DFT results

compound & space group & method & remark & result \\
\hline
Al₅P₄Sb & I4̄ & SevenNet-0 (machine-learned potential) & - & C44 43.31 GPa; Poisson's ratio ν_H in the Hill approximation 0.318; Vickers hardness (empirical model) 5.267 GPa; polycrystalline P-wave velocity 6.764 km/s; aggregate shear-wave velocity V_S 3.494 km/s; Θ_D (elastic) 414.9 K \\
PbMn2O6 & P-31m & r²SCAN & not the ground state & C44 83.92 GPa; largest on-site spin moment 2.589 μB; Poisson's ratio ν_H in the Hill approximation 0.292; polycrystalline P-wave velocity 6.554 km/s; aggregate shear-wave velocity V_S 3.553 km/s; Θ_D (elastic) 535.7 K \\
SSc₂Se & P6₃/mmc & SevenNet-l3i5 (machine-learned potential) & - & C44 49.94 GPa; Poisson's ratio ν_H in the Hill approximation 0.322; polycrystalline P-wave velocity 5.567 km/s; aggregate shear-wave velocity V_S 2.855 km/s; Θ_D (elastic) 355.4 K \\
Ag₅Cu₂ & R3̄m & EAM (force field) & - & C44 29.58 GPa; Poisson's ratio ν_H in the Hill approximation 0.366; polycrystalline P-wave velocity 3.929 km/s; aggregate shear-wave velocity V_S 1.808 km/s; Θ_D (elastic) 241.3 K \\